Ca$_2$NiRhZn [No. 44] (at a pressure of 9 GPa) was studied in HISS, where its density of states within about 0.2 eV of the Fermi energy equals 0.279 states/eV per atom.